Simulation summary

B2 C35 O1 Si34 [No. 25] by DFT-r2SCAN => shear modulus 197 GPa, Young's modulus 458 GPa
Al1 Co1 La1 O6 Y1 [No. 4] by DFT-r2SCAN => shear modulus 112 GPa, Young's modulus 284 GPa
Hf2 Ni1 Ru1 Sb2 [No. 122] by DFT-r2SCAN => shear modulus 76 GPa, Young's modulus 196 GPa
Ba10 Cu1 K4 Nb15 O50 [No. 10] by DFT-r2SCAN => shear modulus 54 GPa, Young's modulus 137 GPa
MgB [P63/mmc] by DFT-r2SCAN => shear modulus 59 GPa, Young's modulus 143 GPa
NbNi6Si [Pm-3m] by DFT-PBEsol => shear modulus 104 GPa, Young's modulus 272 GPa
Ru5 Si3 [No. 55] by DFT-r2SCAN => shear modulus 123 GPa, Young's modulus 319 GPa
KEuF4 [Pnma] by DFT-r2SCAN => shear modulus 32 GPa, Young's modulus 83 GPa
CsPt2Te3 [P-3m1] by r²SCAN+rVV10 => shear modulus 13 GPa, Young's modulus 34 GPa
Rh2 Sb1 Te3 [No. 7] by DFT-r2SCAN => shear modulus 62 GPa, Young's modulus 155 GPa
Cs2 Te2 Zn1 [No. 115] by r²SCAN+rVV10 => shear modulus 11 GPa, Young's modulus 27 GPa
Bi1 K2 Se3 Tl1 [No. 198] by r²SCAN+rVV10 => shear modulus 10 GPa, Young's modulus 25 GPa
TlGaO2 [P-1] by DFT-r2SCAN => shear modulus 32 GPa, Young's modulus 77 GPa
Zr2Se3S3 [Pm] by DFT-r2SCAN => shear modulus 18 GPa, Young's modulus 46 GPa
Na1 Se2 Ta1 [No. 194] by DFT-r2SCAN => shear modulus 46 GPa, Young's modulus 113 GPa
Cd3 Na14 O20 Sb4 [No. 2] by DFT-r2SCAN => shear modulus 45 GPa, Young's modulus 114 GPa